Simulation summary

tetragonal MgAg₄P₂ (P4₂/mnm, no. 136) by MACE-MPA-0 (machine-learned potential) → shear modulus (Hill average) 16.82 GPa, Young's modulus (Hill average) 46.52 GPa, elastic constant C11 89.36 GPa, elastic constant C12 53.45 GPa, elastic constant C13 54.13 GPa, elastic constant C33 94.00 GPa
tetragonal Mo₅CuAl₄ (P4/mmm, no. 123), constrained to the Ti₅CuAl₄ lattice by r2SCAN → theoretical band gap 0.00 eV
tetragonal Ni₇CuN₂ (P4/mmm, no. 123), constrained to the Mn₇CuN₂ lattice by LAK → magnetic moment 0.41 μB per atom
triclinic CdAuF₅ (P-1, no. 2) by PBEsol (remark: without LO-TO splitting) → highest zone-center phonon 582 cm⁻¹
HfZrPt2Pd4 (P4/mmm), -0.8% biaxial strain in the (110) plane by MACE-MPA-0 (machine-learned potential) → volume 16.2 Å³ per atom
rhombohedral Mn₂MoN (R3m, no. 160) by PBEsol → lattice constant a 2.649 Å, lattice constant c 20.54 Å, density 8.775 g/cm³, mean distance to the nearest neighbour 2.124 Å, shortest distance from N to its first shell of neighbours 1.937 Å, longest distance from N to its first shell of neighbours 1.974 Å
trigonal Zr₄FeAl₂O (P-3m1, no. 164), constrained to the Ti₄FeAl₂O lattice by HSE06 → theoretical band gap 0.00 eV
trigonal WVSi₃C₅ (P3m1, no. 156) by PET-OMat-S (machine-learned potential) → formation energy 0.10 eV per atom
monoclinic In₂B₂PAs₃ (Cm, no. 8) by PET-OMAD-S (machine-learned potential) → formation energy 0.16 eV per atom
monoclinic AlGa₃S₄Br₄ (Cm, no. 8) by HSE06+D3 → electron effective mass 0.38 electron masses
tetragonal Ni₅GeSi (P4/mmm, no. 123) by r2SCAN → lattice constant a 3.620 Å, lattice constant c 6.134 Å, density 8.143 g/cm³, mean distance to the nearest neighbour 2.327 Å, shortest distance from Ni to its first shell of neighbours 2.262 Å, longest distance from Ni to its first shell of neighbours 2.713 Å
trigonal Mg₄Hg₂STe₅ (P3m1, no. 156) by HSE03+SOC → volume 25.7 Å³ per atom
Nb8Mn (I4/mmm) by GFN1-xTB (tight binding) → elastic constant C44 53.53 GPa, Poisson's ratio (Hill average) 0.323, longitudinal speed of sound in a polycrystal 4.312 km/s, transverse speed of sound in a polycrystal 2.204 km/s, elastic Debye temperature 280.3 K
orthorhombic MgIr₂Sn₂ (Pmmn, no. 59) by rev-vdW-DF2 → density of states within about 0.2 eV of the Fermi level 0.418 states/eV per atom
tetragonal TaMnAl₂ (P4/mmm, no. 123), constrained to the VMnAl₂ lattice by PBEsol → elastic constant C13 187.7 GPa, elastic constant C33 176.9 GPa, elastic constant C44 159.6 GPa, largest spin moment on one atom 2.020 μB, Poisson's ratio (Hill average) 0.324, longitudinal speed of sound in a polycrystal 5.803 km/s
cubic CdScPdNi (F-43m, no. 216) by WC → lowest optical phonon at the zone centre (negative if imaginary) 130.1 cm⁻¹
tetragonal PdIn₃Bi₃ (I4mm, no. 107) by AM05 (remark: doubtful: it includes the strain energy of another functional's geometry) → formation energy -0.07 eV per atom
trigonal ZrMo₂CrN₄ (P3m1, no. 156) by MACE-MPA-0 (machine-learned potential) → shear modulus (Hill average) 135.0 GPa, Young's modulus (Hill average) 351.4 GPa, elastic constant C11 427.4 GPa, elastic constant C12 165.8 GPa, elastic constant C13 232.8 GPa, elastic constant C33 598.7 GPa
tetragonal TlPbBr₃ (I4/mcm, no. 140) by LAK (remark: doubtful: it includes the strain energy of another functional's geometry) → formation energy -1.24 eV per atom
V3Al (P4/mmm) by RPA@r2SCAN → energy relative to the P63/mmc structure -61.83 meV/atom
tetragonal Y₃MnO (P4/mbm, no. 127) by PET-OMat-S (machine-learned potential) → lowest optical phonon at the zone centre (negative if imaginary) 44.28 cm⁻¹
cubic CsKWBr₆ (F-43m, no. 216) by HSE06 (remark: doubtful: a missing or small moment may come from starting with too little spin, or none) → density of states within about 0.2 eV of the Fermi level 1.057 states/eV per atom
tetragonal Cs₄KCuO₂S (P4/mmm, no. 123) by SCAN+rVV10 → volume 33.0 Å³ per atom
Sn2SO5 (P-421c) by HISS → theoretical band gap 5.04 eV